Calculated properties

ZnIn2Ga2As4Te [P1], start: r²SCAN, carriers: electrons by G₀W₀@r²SCAN → minimum eigenvalue of the G0W0 electron effective mass tensor 0.06 m_e, G0W0 electron effective mass along the heaviest direction 0.07 m_e, assured electron DOS mass mde from one-shot GW 0.06 m_e, G0W0 Fermi surface complexity factor for electrons 0.9, assured Nv*K* for electrons from one-shot GW 0.9